DFT results

Compound  Space group  experiment  Method  Result
PtMnGe  Pnma, No. 62  -  r2SCAN  density 11.04 g/cm³; energy above competing phases 21 meV/atom; cohesive energy 4.75 eV/atom; states at Fermi level 0.29 per eV per atom
orthorhombic SiS<sub>2</sub>  -  -  HSE06  calculated least direct gap 4.11 eV
FeAsTe  P2<sub>1</sub>/c, No. 14  -  derived from r2SCAN and from the RPA on formation and cohesion (on r2SCAN's orbitals)  excess of the RPA's formation energy over the functional's -0.17 eV per atom
GaNi<sub>5</sub>Mn<sub>2</sub>  I4/mmm, No. 139  -  r2SCAN  magnetic moment 0.00 μB per atom
CsAgI2  I4/mcm  -  r2SCAN  volume 40.5 Å³ per atom
CoO  C222<sub>1</sub>, No. 20  CoO (Fm-3m): formation enthalpy -57.5 kcal/mol (291 K)  r2SCAN+U  formation energy -1.20 eV per atom
SrZnO2  Cmcm  -  r2SCAN+U  density 5.19 g/cm³
In<sub>2</sub>CuGe<sub>2</sub>N<sub>5</sub>  Pmmm, No. 47  -  r2SCAN  volume 13.0 Å³ per atom